DFT results

According to TASK, Ag2LiScCl6 in Fm-3m (P = 6 GPa) has a mean electron mass of 0.43 m_e. According to GFN1-xTB (tight binding), TiSi4C5 in R3m has a mean electron mass of 2.22 m_e. At the r2SCAN level, ScInO3 in C2/m shows a mean electron mass of 0.44 m_e. According to PBEsol, kyanite (Al2SiO5) (uniaxial [001] strain of +3%) has a mean electron mass of 0.40 m_e. According to PBE, α-germanium telluride in R3m has a mean electron mass of 0.27 m_e. According to PBEsol, SrPbHfTiO6 in I-4 (+2% biaxial strain in the (100) plane, other dimensions held) (remark: doubtful) has a mean electron mass of 1.11 m_e. According to LDA, titanium orthosilicate in F-43m has a mean electron mass of 3.48 m_e. According to LDA, ordered In0.5Sc0.5N in P4/mmm (remark: doubtful) has a mean electron mass of 0.23 m_e.